Cu$_2$AgGa in Pmmn; r2SCAN meta-GGA; bare conduction-electron plasma energy E$_p$ 7.78 eV; unscreened plasma energy (minimum over polarisation directions) 6.85 eV; lowest plasmon frequency 12.93 eV; plasmonic figure of merit −ε′/ε″ at 633 nm 2.3; total solar absorptance of an opaque surface 23 %; visible light transmittance of a 10 nm film 50 %
MgTiPdIn in P4mm; r2SCAN meta-GGA; bare conduction-electron plasma energy E$_p$ 4.39 eV; unscreened plasma energy (minimum over polarisation directions) 4.01 eV; lowest plasmon frequency 12.39 eV; total solar absorptance of an opaque surface 43 %; visible light transmittance of a 10 nm film 21 %; spectral width of the hyperbolic regime 0.00 eV
Fe$_3$Zn$_5$ in Cmmm; r2SCAN meta-GGA; bare conduction-electron plasma energy E$_p$ 6.18 eV; unscreened plasma energy (minimum over polarisation directions) 5.69 eV; lowest plasmon frequency 14.39 eV; plasmonic figure of merit −ε′/ε″ at 633 nm 0.30; total solar absorptance of an opaque surface 37 %; visible light transmittance of a 10 nm film 32 %
La$_3$ZrAl$_8$ in R3m; r2SCAN meta-GGA; bare conduction-electron plasma energy E$_p$ 2.34 eV; unscreened plasma energy (minimum over polarisation directions) 2.14 eV; lowest plasmon frequency 13.63 eV; total solar absorptance of an opaque surface 38 %; visible light transmittance of a 10 nm film 15 %; spectral width of the hyperbolic regime 0.00 eV
Ca$_3$PtZn$_3$ in C2/m; r2SCAN meta-GGA; bare conduction-electron plasma energy E$_p$ 3.54 eV; unscreened plasma energy (minimum over polarisation directions) 2.84 eV; lowest plasmon frequency 11.27 eV; plasmonic figure of merit −ε′/ε″ at 633 nm 0.73; total solar absorptance of an opaque surface 34 %; visible light transmittance of a 10 nm film 39 %
La$_3$Rh$_4$Ga$_2$ in C2/m; r2SCAN meta-GGA; bare conduction-electron plasma energy E$_p$ 3.39 eV; unscreened plasma energy (minimum over polarisation directions) 2.59 eV; lowest plasmon frequency 11.66 eV; total solar absorptance of an opaque surface 43 %; visible light transmittance of a 10 nm film 24 %; spectral width of the hyperbolic regime 0.00 eV
Y$_3$IrGa$_3$Sn$_2$ in P-62m; r2SCAN meta-GGA; bare conduction-electron plasma energy E$_p$ 3.10 eV; unscreened plasma energy (minimum over polarisation directions) 3.01 eV; lowest plasmon frequency 14.43 eV; total solar absorptance of an opaque surface 49 %; visible light transmittance of a 10 nm film 18 %; spectral width of the hyperbolic regime 0.00 eV
Nb2Ni2Au in P4/mbm; r2SCAN meta-GGA; bare conduction-electron plasma energy E$_p$ 3.33 eV; unscreened plasma energy (minimum over polarisation directions) 2.68 eV; lowest plasmon frequency 10.17 eV; total solar absorptance of an opaque surface 43 %; visible light transmittance of a 10 nm film 16 %; spectral width of the hyperbolic regime 0.00 eV
Sc$_4$PdCuGa$_2$ in R-3m; r2SCAN meta-GGA; bare conduction-electron plasma energy E$_p$ 3.56 eV; unscreened plasma energy (minimum over polarisation directions) 3.46 eV; lowest plasmon frequency 13.75 eV; total solar absorptance of an opaque surface 49 %; visible light transmittance of a 10 nm film 36 %; spectral width of the hyperbolic regime 0.00 eV
Pd$_7$AuGa$_2$ in I4/mmm; r2SCAN meta-GGA; bare conduction-electron plasma energy E$_p$ 5.24 eV; unscreened plasma energy (minimum over polarisation directions) 4.48 eV; plasmonic figure of merit −ε′/ε″ at 633 nm 0.30; total solar absorptance of an opaque surface 38 %; visible light transmittance of a 10 nm film 28 %; spectral width of the hyperbolic regime 0.00 eV
CeCu2Zn3 in P6/mmm; r2SCAN meta-GGA; bare conduction-electron plasma energy E$_p$ 4.24 eV; unscreened plasma energy (minimum over polarisation directions) 3.97 eV; lowest plasmon frequency 12.57 eV; plasmonic figure of merit −ε′/ε″ at 633 nm 0.72; total solar absorptance of an opaque surface 35 %; visible light transmittance of a 10 nm film 34 %
PtBe in Pm-3m; r2SCAN meta-GGA; bare conduction-electron plasma energy E$_p$ 6.78 eV; lowest plasmon frequency 23.00 eV; plasmonic figure of merit −ε′/ε″ at 633 nm 0.23; total solar absorptance of an opaque surface 38 %; visible light transmittance of a 10 nm film 31 %; mean interband ε″ (800–2500 nm) 21